Calculated properties

DFT-r2SCAN predicts that C2 Cs2 Mo1 O4 S5 (Pna2₁) has an electron mass (along c) of 7.7 m_e, an electron mass (along b) of 17 m_e and an electron mass (along a) of 21 m_e. r²SCAN+rVV10 gives C14H15NO2S (P-1) an electron mass (at 16° from [11−1]) of 6.5 m_e, an electron mass (at 12° from b) of 11 m_e and an electron mass (at 18° from [101]) of 29 m_e. r²SCAN+rVV10 predicts that C₁₂H₁₆Cl₂MnN₂O₃ (P1̄) has an electron mass (at 8° from a) of 7.0 m_e, an electron mass (at 9° from the normal to the ac plane) of 9.0 m_e and an electron mass (at 10° from the normal to the ab plane) of 46 m_e. r²SCAN+rVV10 predicts that Li1 Mn1 P2 S6 (C2/c) has an electron mass (at 7° from [10−1]) of 4.2 m_e, an electron mass (along b) of 8.3 m_e and an electron mass (at 23° from the normal to the bc plane) of 37 m_e. r²SCAN+rVV10 gives CdMnIn4Se8 (P-4) an electron mass (in the ab plane) of 0.17 m_e and an electron mass (along c) of 0.20 m_e. r²SCAN+U gives F6 Fe3 O6 Sb4 (R3m) an electron mass (in the ab plane) of 0.61 m_e and an electron mass (along c) of 0.60 m_e. DFT-r2SCAN gives O8 Ru3 Sr2 (C2/m) an electron mass (at 5° from c) of 4.1 m_e, an electron mass (along b) of 20 m_e and an electron mass (at 5° from the normal to the bc plane) of 21 m_e. r²SCAN+rVV10 gives Cu1 Na2 Rb1 S2 (I4/mmm) an electron mass (in the ab plane) of 0.44 m_e and an electron mass (along c) of 0.34 m_e. DFT-r2SCAN gives Ca1 F6 Hg1 (R3̄) an electron mass (in the ab plane) of 4.6 m_e and an electron mass (along c) of 5.1 m_e. r²SCAN+rVV10 predicts that P2 S7 (P2₁/c) has an electron mass (at 2° from a) of 0.79 m_e, an electron mass (at 2° from the normal to the ab plane) of 2.3 m_e and an electron mass (along b) of 5.8 m_e. DFT-r2SCAN gives Cl8 Mg3 Na2 (R3̄m) an electron mass (in the ab plane) of 0.40 m_e and an electron mass (along c) of 0.42 m_e. r²SCAN+U predicts that Mg2 Mo1 Nb2 O8 (C2/c) has an electron mass (along a) of 5.6 m_e, an electron mass (along b) of 5.9 m_e and an electron mass (normal to the ab plane) of 8.1 m_e. DFT-r2SCAN predicts that Na1 Nd1 O12 P4 (P2₁/c) has an electron mass (at 13° from the normal to the ab plane) of 0.65 m_e and an electron mass (across that direction) of 0.70 m_e. r²SCAN+rVV10 gives Ra3 S7 Zr2 (I4/mmm) an electron mass (in the ab plane) of 0.20 m_e. r²SCAN+U gives Mn1 O6 Sm2 Ti1 (P2₁/c) an electron mass (along b) of 1.6 m_e, an electron mass (at 19° from c) of 3.4 m_e and an electron mass (at 19° from the normal to the bc plane) of 4.8 m_e. r²SCAN+rVV10 predicts that Na1 P1 Se4 Tl2 (I4̄2m) has an electron mass (in the ab plane) of 0.79 m_e and an electron mass (along c) of 1.2 m_e. DFT-r2SCAN gives double perovskite Sr₂CuIrO₆ an electron mass (in the ab plane) of 1.4 m_e and an electron mass (along c) of 8.1 m_e. DFT-r2SCAN predicts that InAlF4 (P4/mmm) has an electron mass (in the ab plane) of 0.40 m_e and an electron mass (along c) of 2.4 m_e. DFT-r2SCAN predicts that Ca1 Ge6 Na2 O14 (C2) has an electron mass (at 6° from the normal to the bc plane) of 0.41 m_e and an electron mass (across that direction) of 0.39 m_e. r²SCAN+rVV10 gives C₁₃H₁₆FN₅O₂S₂ (P1̄) an electron mass (at 13° from [01−1]) of 11 m_e, an electron mass (at 10° from [111]) of 22 m_e and an electron mass (at 7° from a) of 27 m_e. r²SCAN+U+rVV10 predicts that Al2 H6 Li1 Mn3 O12 (C2/m) has an electron mass (along b) of 1.7 m_e and an electron mass (along a) of 2.7 m_e. r²SCAN+rVV10 predicts that H1 Se1 Te1 V1 (R3m) has an electron mass (in the ab plane) of 0.77 m_e and an electron mass (along c) of 1.0 m_e. r²SCAN+rVV10 predicts that Ag1 Ce1 Cs1 Se3 (P2₁/m) has an electron mass (along b) of 34 m_e. r²SCAN+rVV10 predicts that Sr4OI6 (P63mc) has an electron mass (in the ab plane) of 0.84 m_e and an electron mass (along c) of 1.1 m_e.